## MgZnO2 (Pmc21) with Sb replacing 12.5% of the Zn atoms, i.e. 2.6×10²¹ Sb atoms per cm³, ordered alloy, periodic array of neutral dopants, at the undoped r2SCAN lattice, site symmetry m, no spin-orbit coupling
HSE06 on r2SCAN geometries results
remark: not checked against measurements; the host is distorted throughout the cell; another form is close in energy, and other methods may prefer it
calculated ε̄_p(maj) − E_V of the in-gap Sb p level, majority spin: 3.56 eV
calculated minimum energy of the majority-spin Sb p impurity band in the band gap, measured from the valence-band edge: 3.35 eV
calculated highest energy of the majority-spin Sb p-like gap state above the top of the valence band: 3.70 eV
occupation of the in-gap majority-spin Sb p state: 100 %
Sb site projection of the spin-majority Sb p-derived gap state: 53 %